According to scalar-relativistic ωB97M-V, an isolated pair of neutral Ti and Y atoms (lowest electronic state found, relative to the separate atoms) (remark: not checked against measurements) has an interaction energy (2 Å apart) of 0.585 eV and an interaction energy (2.2 Å apart) of 0.174 eV.

At the B2GP-PLYP-D3(BJ)//ωB97X-D3(BJ) level, gas-phase negative ion formation via e⁻ + PtI3 → PtI2⁻ + I (remark: not checked against measurements; includes a large, rough spin-orbit shift) shows a thermochemical threshold energy at 0 K of -1.86 eV.

At the PBEsol ΔSCF on r2SCAN+rVV10 geometries level, a C atom (bonded to H and 2 C, and to Mo of the surface) of intact adsorbed CoCp2 on bare Mo(110) (coverage 0.89 per nm²) (remark: not checked against measurements; partly dissociated, with a bond stretched by over 18%) shows a core-level C 1s binding-energy shift (relative to C bonded to 4 H in gaseous CH4, after adding the adsorbate-free surface's work function) of -2.22 eV.

At the r2SCAN+rVV10 level, wurtzite-type ZnO with magnesium substituted on 66.7% of the cation sites (fully relaxed, one Mg32Zn16O48 SQS, uniform switching through the layered hexagonal (P6_3/mmc) structure) shows a spontaneous polarization (half the charge switched along c) of 78.3 μC/cm², a mean travel of the anions relative to the cations of 1.142 Å and an effective charge of an anion over its travel of -2.01 e.

At the r2SCAN+rVV10 level, a Cl atom (bonded to Mo, and to 2 Ru of the surface) of intact adsorbed MoCl5 on Ru(0001), with a quarter layer of O in hcp hollows (2×2) (coverage 0.99 per nm²) (remark: at best metastable, as a reacted form is lower) shows a bond length Cl-Mo of 2.63 Å, a bond length Cl-Ru (to the surface) of 2.44 Å and a height above the adsorbate-free surface's top heavy atom of 0.9 Å.

According to r2SCAN+rVV10, the reaction Si-O + NH3 → Si-NH2 + H-O of one molecule with one Si-O bond in borophosphosilicate glass with three B and two P to 14 Si (modelled as Si28B6P4O75) (at one 1.61 Å bond picked as typical, with the attacked Si bonded to 4 O, and the leaving O to 2 Si at an angle of 150° to the bond, at the transition state) (remark: the glass is a bond-switching model) has an imaginary wavenumber with the rest of the glass held still of 690 cm-1, a distance from the attacked Si to the leaving O of 2.44 Å, a distance from the attacked Si to the molecule's N of 1.81 Å, a distance from the molecule's N to the transferred H of 1.20 Å and a distance from the leaving O to the transferred H of 1.31 Å.

At the HSE06-D3(BJ)//r2SCAN+rVV10 level, the reaction SiH2Cl2(g) → SiH2Cl* + Cl* (dissociative adsorption) at two bonded surface atoms (bare Si and bare Si) on otherwise H-terminated Si(110) (periodic surface cell, 1.25 nm²) (remark: not checked against measurements) shows an adsorption energy before reaction (negative if bound) of -0.52 eV and a reaction energy (from the separated reactants to the product) of -2.46 eV.

According to DFT-HSE06, a Sn dopant on a Se site (Sn_Se) in cristobalite-like germanium diselenide in I-42d, no. 122 (each chemical potential set to the energy per atom of the pure element) (remark: not checked against measurements) has a formation energy with Fermi level in mid gap of 1.27 eV, a most stable charge with Fermi level in mid gap of 0.00 e, a formation energy with Fermi level at valence band top (charge +2) of -0.07 eV, a formation energy with Fermi level at valence band top (charge 0) of 1.27 eV and a formation energy with Fermi level at valence band top (charge -2) of 4.98 eV.

According to r2SCAN+rVV10, the reaction Si-O + H2S → Si-SH + H-O of one molecule with one Si-O bond in non-crystalline SiO2 (at one typical 1.61 Å bond of the attacked SiO4 unit, leaving O shared by 2 Si with a bond angle of 158°, transition-state values) (remark: a learned potential made the glass) has a Bader charge of the attacked Si of 3.14 e, a Bader charge of the leaving O of -1.52 e, a Bader charge of the molecule's S of -0.56 e and a Bader charge of the transferred H of 0.60 e.

At the PBEsol on r2SCAN geometries level, Ru interstitial in a-Al2SiO5 (total charge +3, E_F halfway between the band edges, sample mean over cells with the metal at each cell's lowest-energy site) (remark: not checked against measurements; a learned potential made the glass) shows a solution energy (against bulk Ru) of 6.15 eV and a solution energy (against a free Ru atom) of -1.62 eV.

According to ωB97M-V//ωB97X-D3(BJ), the gas-phase dissociative ionization e⁻ + In(CH2tBu)Cl2 → In(CH2tBu)Cl⁺ + Cl + 2 e⁻ (remark: not checked against measurements) has a thermochemical threshold energy at 0 K of 10.52 eV.

According to rev-vdW-DF2, *SiCl3N(CH3)2 → *SiCl2N(CH3)2 + *Cl on TaSi2(10-12) (Si-terminated) (remark: this method missed its lab check) has an activation barrier from the adsorbed reactant of 0.57 eV and an energy of the transition state relative to the gas-phase reactant of -0.17 eV.

According to PBE0-D3(BJ)//ωB97X-D3(BJ), the gas-phase dissociative electron attachment e⁻ + SbOCl2 → SbCl2⁻ + O (remark: not checked against measurements; a ground state's spin is unsure) has a thermochemical threshold energy at 0 K of 1.14 eV.

At the HSE06 on r2SCAN+rVV10 geometries level, Hf0.5Zr0.5O2 in the tetragonal P42/nmc structure with Dy replacing 6.25% of the cations, charge-balanced by vacancies on 1.56% of the O sites (unstressed, disorder represented by a single Hf15Zr15Dy2O63 quasirandom cell) (remark: not checked against measurements; 4f levels left out) shows a calculated band gap (counting any defect levels) of 5.80 eV.

According to DFT-HSE06, P on Si's site in HfSiO4 in I41/amd (charge -2, spin 1/2, about C1 symmetry, nucleus: P with 3 O at 1.66 to 1.80 Å and 1 Si at 2.44 Å, part of the defect and with the most spin) (remark: this charge is never the stable one; the isotropic part lacks core polarization) has a principal ³¹P hyperfine value (smallest in size) of 1674 MHz, a principal ³¹P hyperfine value (middle in size) of 1702 MHz and a principal ³¹P hyperfine value (largest in size) of 2252 MHz.

At the transition-state theory on HSE06-D3(BJ)//r2SCAN+rVV10 level, the reaction HCOOH → CHO2* + H* on a-Al2O3 with an OH site density of 7.2 sites/nm² (1.11 nm² slab cell, gas phase at 10 Pa) (remark: r2SCAN+rVV10 missed its lab check on sticking probabilities; includes a surface proton's move; no saddle was found; one patch of a glass that a learned potential made; the product can fall back, so it assumes a further step that takes 1 s; the slab has a lower form) shows a log10 of the net rate per site in s⁻¹, ignoring competing reactions (150 °C) of 1.8, a log10 of the net rate per site in s⁻¹, ignoring competing reactions (250 °C) of -1.2, a log10 of the net rate per site in s⁻¹, ignoring competing reactions (350 °C) of -3.1 and a log10 of the net rate per site in s⁻¹, ignoring competing reactions (450 °C) of -4.6.